Calculated properties

- reaction GeH₃Br(g) + e⁻ → GeH₂Br⁻(g) + H(g): ωB97M-V//ωB97X-D3(BJ) (remark: not checked against measurements) thermochemical threshold Eth(0 K) 1.02 eV
- gas-phase reaction e + TaF₃Cl₂ → TaF₃Cl + Cl⁺ + 2e: ωB97M-V//ωB97X-D3(BJ) (remark: not checked against measurements) thermochemical threshold Eth(0 K) 17.10 eV
- gas-phase ion-pair formation e⁻ + SiCl2(OMe2) → SiCl(OMe2)⁺ + Cl⁻ + e⁻: CCSD(T)//ωB97X-D3(BJ) (remark: not checked against measurements) thermochemical threshold Eth(0 K) 6.70 eV
- gas-phase ion-pair formation e⁻ + TaF4(OiPr) → TaF3(OiPr)⁺ + F⁻ + e⁻: ωB97M-V//ωB97X-D3(BJ) (remark: not checked against measurements) thermochemical threshold Eth(0 K) 9.15 eV
- the gas-phase ion-pair formation e⁻ + CH2Ph → Ph⁺ + CH2⁻ + e⁻, parent molecule: benzyl radical: CCSD(T)//ωB97X-D3(BJ) (remark: not checked against measurements) thermochemical threshold Eth(0 K) 12.83 eV
- gas-phase reaction e + SiI₄ → SiI₃ + I⁺ + 2e: B2GP-PLYP-D3(BJ)//ωB97X-D3(BJ) (remark: not checked against measurements) thermochemical threshold Eth(0 K) 13.06 eV
- AlCl₃⁺ + C₂H₄ + 2e⁻ channel in electron ionization of gas-phase AlCl₃(C₂H₄): r2SCAN-D4//ωB97X-D3(BJ) (remark: not checked against measurements) thermochemical threshold Eth(0 K) 11.70 eV
- gas-phase dissociative electron attachment e⁻ + ZnMe(tBu) → ZnMe + tBu⁻: ωB97M-V//ωB97X-D3(BJ) (remark: not checked against measurements) thermochemical threshold Eth(0 K) 2.69 eV